{"compound": "reaction H2* → 2 H* on Ru(10-15) precovered with 1.2 cymene per nm²", "system": "1.69 nm² cell, cymene: p-cymene", "method": "rev-vdW-DF2", "remark": "this method missed its lab check on clean surfaces' barriers; the clean surface's value is doubtful; the clean surface's cell may differ in width", "transition-state destabilisation relative to the clean surface, both energies referenced to the gas (positive = less stable) [eV]": -0.27}
{"compound": "HCOOH* dissociation into CHOH* + O* on the Mo(321) surface at an acac coverage of 1.8 nm⁻²", "system": "1.67 nm² cell, acac: acetylacetonate", "method": "optB88-vdW//rev-vdW-DF2", "remark": "the same calculation in rev-vdW-DF2 missed its lab check on clean surfaces' barriers; the layer has a lower arrangement that the search missed; the clean surface's cell may differ in width", "transition-state destabilisation relative to the clean surface, both energies referenced to the gas (positive = less stable) [eV]": 0.25}
{"compound": "dissociation of adsorbed H2O2 into 2 adsorbed OH on Ir(111) with 7.8 preadsorbed CO per nm²", "system": "periodic surface cell of 1.03 square nanometres", "method": "r²SCAN+rVV10//rev-vdW-DF2", "remark": "the same calculation in rev-vdW-DF2 missed its lab check on clean surfaces' barriers; the layer rearranges into a higher form than its reference, and a lower one may exist; it binds differently on the clean surface", "transition-state destabilisation relative to the clean surface, both energies referenced to the gas (positive = less stable) [eV]": 0.20}
{"compound": "reaction SiH3N(CH3)2* → N(CH3)2* + SiH3* on Co/Si-terminated CoSi(100) precovered with 3.2 Me-amd per nm²", "system": "1.56 nm² cell, Me-amd: N,N'-dimethylacetamidinate", "method": "RPBE//rev-vdW-DF2", "remark": "the layer has a lower arrangement that the search missed; only an estimate, as no saddle converged; the clean surface's cell may differ in width", "transition-state destabilisation relative to the clean surface, both energies referenced to the gas (positive = less stable) [eV]": 2.40}
{"compound": "the reaction Rh(acac)(CO)2* → Rh(CH3C(O)CHC(CH2)O)(CO)2* + H* on Rh(211) precovered with 5.6 CH3 per nm²", "system": "1.78 nm² cell, acac: acetylacetonate", "method": "RPBE//rev-vdW-DF2", "remark": "it binds differently on the clean surface", "transition-state destabilisation relative to the clean surface, both energies referenced to the gas (positive = less stable) [eV]": 2.66}
{"compound": "cleavage of adsorbed AlH(CH3)2 to adsorbed Al(CH3)2 plus adsorbed H on Al/Ni-terminated NiAl(110) precovered to 2.4 dmap per nm²", "system": "1.64 nm² cell, dmap: 1-dimethylamino-2-propoxide", "method": "r²SCAN+rVV10//rev-vdW-DF2", "remark": "the same calculation in rev-vdW-DF2 missed its lab check on clean surfaces' barriers; the layer has a lower arrangement that the search missed; only an estimate, as no saddle converged; it binds differently on the clean surface; the clean surface's cell may differ in width; the top lies below the separated reactants or products", "transition-state destabilisation relative to the clean surface, both energies referenced to the gas (positive = less stable) [eV]": -0.08}
{"compound": "the reaction SiH3CH3* → CH3* + SiH3* on Si-terminated tetragonal WSi2(112) precovered with 18.5 W per nm²", "system": "1.24 nm² cell", "method": "optB88-vdW//rev-vdW-DF2", "remark": "the same calculation in rev-vdW-DF2 missed its lab check on clean surfaces' barriers; the layer is metastable; only an estimate, as no saddle converged; it binds differently on the clean surface; further bonds break past the saddle", "transition-state destabilisation relative to the clean surface, both energies referenced to the gas (positive = less stable) [eV]": -3.62}
{"compound": "SiH3N(CH3)2* → SiH2N(CH3)2* + H* on Si-terminated IrSi(011) (b < a < c) with 19.1 Ir nm⁻² preadsorbed", "system": "periodic surface cell of 1.57 square nanometres", "method": "r²SCAN+rVV10//rev-vdW-DF2", "remark": "the same calculation in rev-vdW-DF2 missed its lab check on clean surfaces' barriers; the saddle is mainly another motion than the bond's breaking; the clean surface's value is doubtful", "transition-state destabilisation relative to the clean surface, both energies referenced to the gas (positive = less stable) [eV]": -0.07}
{"compound": "SiH3CH3* dissociation to CH3* and SiH3* on the Si-terminated NbSi2(10-12) surface at a precoverage of 5.2 I nm⁻²", "system": "periodic surface cell of 1.53 square nanometres", "method": "optB88-vdW//rev-vdW-DF2", "remark": "the same calculation in rev-vdW-DF2 missed its lab check on clean surfaces' barriers; the surface itself rearranges; the layer rearranges into a higher form than its reference, and a lower one may exist; a lower path, on which other bonds change too, may exist; the clean surface was searched harder than the layer; it binds differently on the clean surface", "transition-state destabilisation relative to the clean surface, both energies referenced to the gas (positive = less stable) [eV]": 1.07}
{"compound": "the reaction AlCl3* → AlCl2* + Cl* on Al-terminated RuAl(100) precovered with 2.5 acac per nm²", "system": "1.61 nm² cell, acac: acetylacetonate", "method": "rev-vdW-DF2", "remark": "this method missed its lab check on clean surfaces' barriers; the saddle has no imaginary mode on a rigid slab; it binds differently on the clean surface; the clean surface's cell may differ in width; the clean surface's value is doubtful", "transition-state destabilisation relative to the clean surface, both energies referenced to the gas (positive = less stable) [eV]": -0.01}
{"compound": "reaction Pt(PF3)2* → Pt(PF3)* + PF3* on Si-terminated PtSi(011) (axes b < a < c) precovered with 10.1 Si per nm²", "system": "periodic surface cell of 1.58 square nanometres", "method": "rev-vdW-DF2", "remark": "this method missed its lab check on clean surfaces' barriers; it binds differently on the clean surface", "transition-state destabilisation relative to the clean surface, both energies referenced to the gas (positive = less stable) [eV]": -0.64}
{"compound": "reaction AlCl3* → AlCl2* + Cl* on Al-terminated θ-CuAl2(001) precovered with 1.1 iPr-amd per nm²", "system": "1.83 nm² cell, iPr-amd: N,N'-diisopropylacetamidinate", "method": "r²SCAN+rVV10//rev-vdW-DF2", "remark": "the same calculation in rev-vdW-DF2 missed its lab check on clean surfaces' barriers; the clean surface's cell may differ in width", "transition-state destabilisation relative to the clean surface, both energies referenced to the gas (positive = less stable) [eV]": -0.20}
{"compound": "the reaction TaBr5* → TaBr4* + Br* on Si-terminated TaSi2(10-12) precovered with 13.8 H per nm²", "system": "1.53 nm² cell", "method": "RPBE//rev-vdW-DF2", "remark": "it binds differently on the clean surface", "transition-state destabilisation relative to the clean surface, both energies referenced to the gas (positive = less stable) [eV]": 0.89}
{"compound": "the reaction SiCl2* → SiCl* + Cl* on Si-terminated Mo3Si(110) precovered with 14.8 N per nm²", "system": "1.35 nm² cell", "method": "optB88-vdW//rev-vdW-DF2", "remark": "the same calculation in rev-vdW-DF2 missed its lab check on clean surfaces' barriers; the layer has a lower arrangement that the search missed; the surface itself rearranges; may include a further rebuilding of the surface", "transition-state destabilisation relative to the clean surface, both energies referenced to the gas (positive = less stable) [eV]": -0.32}
{"compound": "surface reaction SiH4* + Cl* ⟶ SiH3* + HCl* over Si-terminated CoSi2(111) with 9.9 nm⁻² of preadsorbed Cl", "system": "periodic surface cell of 1.12 square nanometres", "method": "rev-vdW-DF2", "remark": "this method missed its lab check on clean surfaces' barriers; the layer has a lower arrangement that the search missed; the barrier may be too high, as the path starts above the reactants' lowest state; the surface itself rearranges; the layer rearranges into a higher form than its reference, and a lower one may exist; may include a further rebuilding of the surface; the clean surface's value is doubtful", "transition-state destabilisation relative to the clean surface, both energies referenced to the gas (positive = less stable) [eV]": 2.94}